DFT results

At the r²SCAN+rVV10 level, K4Sr2SnP4 (space group Cc) shows a mean electron effective mass of 0.33 electron masses.